HfNb(PO4)3 (space group R3c, rhombohedral)
functional: DFT-r2SCAN
powder SHG coefficient: 1.68 pm/V
max. d_SHG (all polarizations parallel): 2.74 pm/V
nonlinear optical Miller delta δ_M: 0.185 pm/V

ScAu3 (space group Pmmn)
functional: PBEsol + spin-orbit coupling
unscreened plasma energy ħω_pl: 4.2 eV
root-mean-square Fermi velocity: 0.55 ×10⁶ m/s
electron–phonon coupling-weighted log-average phonon energy ħω_log: 10 meV
ħω̄_2: 14 meV
Eliashberg function moment 2∫ω α²F(ω) dω: 58 meV²
energy below which phonons contribute 50% of the EPC constant λ: 9.4 meV

RbSc5Te8 (space group C2/m, monoclinic), at 600 K
functional: r2SCAN+rVV10
median mean free path Λ of thermal energy carriers: 4.2 nm
median v_g (heat carriers): 1.5 km/s
median τ of heat-carrying phonons: 3.0 ps

ordered ZnSe0.875S0.125 (space group F-43m, cubic), electrons in the conduction band
functional: HSE06 + spin-orbit coupling
absolute Seebeck coefficient S(T = 900 K) at doping level N = 1e+18 cm⁻³: -393 uV/K
absolute Seebeck coefficient S(T = 900 K) at doping level N = 1e+19 cm⁻³: -205 uV/K
absolute Seebeck coefficient S(T = 900 K) at doping level N = 1e+20 cm⁻³: -70 uV/K

Hg3AsSe4Br (space group P6_3mc, hexagonal)
functional: r2SCAN+rVV10
root mean square atomic displacement (Br, ∥ c, 298 K): 0.138 Å
u_rms,⊥c(Br, 298 K): 0.162 Å

Sr3Fe3SbSi2O14 (space group P321)
functional: r2SCAN+U
specific isochoric heat capacity c_v at T = 298 K: 0.504 J/(g K)

CaCuP2O7 (space group P21/c), at 600 K
functional: DFT-r2SCAN
a-axis lattice thermal conductivity of a single 100 nm grain: 1.3 W/(m·K)
b-axis κ_ph within one 100 nm crystallite: 1.9 W/(m·K)
grain-interior phonon thermal conductivity parallel to c at 100 nm grain size: 1.7 W/(m·K)

Tl6SI4 (space group P4/mnc)
functional: r2SCAN+rVV10
root mean square atomic displacement (Tl, ∥ c, 298 K): 0.169 Å
u_rms,⊥c(Tl, 298 K): 0.183 Å
root mean square atomic displacement (S, ∥ c, 298 K): 0.138 Å
u_rms,⊥c(S, 298 K): 0.144 Å
root mean square atomic displacement (I, ∥ c, 298 K): 0.192 Å
u_rms,⊥c(I, 298 K): 0.175 Å

Pt2In2O7 (space group Fd-3m)
functional: DFT-r2SCAN
square root of the per-axis mean-square displacement (MSD) of Pt at 0 K: 0.023 Å
square root of the per-axis mean-square displacement (MSD) of In at 0 K: 0.033 Å
square root of the per-axis mean-square displacement (MSD) of O at 0 K: 0.050 Å

Ca3NbN3 (space group Cmcm, orthorhombic), at 600 K
functional: DFT-r2SCAN
κ_ph: 3.2 W/(m·K)
lattice thermal conductivity κ_l in the absence of isotopic disorder: 3.2 W/(m·K)
phonon thermal conductivity for a grain size of 100 nm: 2.5 W/(m·K)
lattice thermal diffusivity: 1.4 mm²/s
isochoric heat capacity Cv: 2.30 MJ/(m³ K)
heat-capacity-weighted anharmonic linewidth-to-frequency ratio in percent: 4.5

beta-MoGe2 (space group I4/mmm), at 300 K
functional: DFT-r2SCAN
median mean free path Λ of thermal energy carriers: 24 nm
median v_g (heat carriers): 2.7 km/s
median τ of heat-carrying phonons: 11 ps

LiCaGaF6 (space group P-31c)
functional: DFT-r2SCAN
root mean square atomic displacement (F, ∥ c, 298 K): 0.117 Å
u_rms,⊥c(F, 298 K): 0.109 Å

CsGa3 (space group I-4m2, tetragonal), free holes
functional: HSE06 + spin-orbit coupling
maximum PF/τ at 300 K: 34 ×10¹⁰ W/(m K² s)
maximum PF/τ at 600 K: 72 ×10¹⁰ W/(m K² s)
maximum PF/τ at 900 K: 87 ×10¹⁰ W/(m K² s)

Sc2S3 (space group C2/m, monoclinic), electrons in the conduction band
functional: HSE06 + spin-orbit coupling
maximum PF/τ at 300 K: 11 ×10¹⁰ W/(m K² s)
maximum PF/τ at 600 K: 30 ×10¹⁰ W/(m K² s)
maximum PF/τ at 900 K: 48 ×10¹⁰ W/(m K² s)

Zn2SnO4 (space group Cmmm), at 300 K
functional: DFT-r2SCAN
frequency at 50% cumulative lattice thermal conductivity: 69 cm-1
frequency at 90% cumulative lattice thermal conductivity: 203 cm-1

MoSBr (space group F-43m, cubic), at 300 K
functional: DFT-r2SCAN
median mean free path Λ of thermal energy carriers: 54 nm
median v_g (heat carriers): 2.4 km/s
median τ of heat-carrying phonons: 20 ps

CaSn2O4 (space group Imma, orthorhombic), electrons in the conduction band
functional: r2SCAN + spin-orbit coupling
absolute Seebeck coefficient S(T = 900 K) at doping level N = 1e+18 cm⁻³: -670 uV/K
absolute Seebeck coefficient S(T = 900 K) at doping level N = 1e+19 cm⁻³: -473 uV/K
absolute Seebeck coefficient S(T = 900 K) at doping level N = 1e+20 cm⁻³: -284 uV/K
absolute Seebeck coefficient S(T = 900 K) at doping level N = 1e+21 cm⁻³: -116 uV/K

orthorhombic GdInO3, at 300 K
functional: DFT-r2SCAN
a-axis lattice thermal conductivity of a single 100 nm grain: 1.6 W/(m·K)
b-axis κ_ph within one 100 nm crystallite: 1.6 W/(m·K)
grain-interior phonon thermal conductivity parallel to c at 100 nm grain size: 1.5 W/(m·K)

Zn2SiO5 (space group Imm2, orthorhombic), at 600 K
functional: DFT-r2SCAN
frequency at 50% cumulative lattice thermal conductivity for 100 nm grains: 55 cm-1
frequency at 90% cumulative lattice thermal conductivity for 100 nm grains: 119 cm-1

Ca4As2S (space group I-42d, tetragonal), at 600 K
functional: DFT-r2SCAN
a-axis lattice thermal conductivity of a single 100 nm grain: 0.98 W/(m·K)
b-axis κ_ph within one 100 nm crystallite: 0.98 W/(m·K)
grain-interior phonon thermal conductivity parallel to c at 100 nm grain size: 1.2 W/(m·K)

ZnScRhO4 (space group Imma, orthorhombic), electrons in the conduction band
functional: HSE06 + spin-orbit coupling
absolute Seebeck coefficient S(T = 600 K) at doping level N = 1e+18 cm⁻³: -518 uV/K
absolute Seebeck coefficient S(T = 600 K) at doping level N = 1e+19 cm⁻³: -322 uV/K
absolute Seebeck coefficient S(T = 600 K) at doping level N = 1e+20 cm⁻³: -147 uV/K
absolute Seebeck coefficient S(T = 600 K) at doping level N = 1e+21 cm⁻³: -88 uV/K

MnV2Se4 (space group C2/m, monoclinic)
functional: DFT-r2SCAN
remark: without LO-TO splitting
top zone-centre optical mode: 309 cm-1

SrBeF4 (space group P2_1/c, monoclinic), free holes
functional: HSE06 + spin-orbit coupling
remark: The holes are so heavy that they may hop rather than move in bands, which the calculation assumes
maximum PF/τ at 300 K: 9.7 ×10¹⁰ W/(m K² s)
maximum PF/τ at 600 K: 11 ×10¹⁰ W/(m K² s)
maximum PF/τ at 900 K: 10 ×10¹⁰ W/(m K² s)

Ti3Ni4Sb4 (space group I-42m, tetragonal), at 300 K
functional: DFT-r2SCAN
lattice contribution to the thermal conductivity parallel to a: 11 W/(m·K)
lattice contribution to the b-axis thermal conductivity: 11 W/(m·K)
c-axis phonon thermal conductivity k_ph: 11 W/(m·K)